Simulation summary

Within DFT (r2SCAN), Al on the Cu site at the (112)[1-10] symmetric tilt grain boundary in θ-CuAl2 (substituting on the most open Cu site, one antisite atom per 0.83 nm²) (remark: not checked against measurements) is found to have a segregation energy from a substitutional site in bulk CuAl2 (negative if bound) of -0.16 eV.